DFT results

Formula	System	Method	Remark	Bader charge of the O atom [e]
interstitial O in a TiN(001)/m-ZrO2(010)/TiN(001) stack with an excess of 5.5 O per nm²	2.4 Å deep in the electrode from interface 1, areal density 9.2×10¹³ cm⁻²	LAK	one site in one model; the defect moves or rebonds away from this site	-1.42
O on N's site in a stack of amorphous HfO2 between TiN(001) electrodes	in the electrode, 4.2 Å from interface 1, coordinated by 6 Ti, 8.6×10¹³ cm⁻²	HSE06	one site in one model	-1.49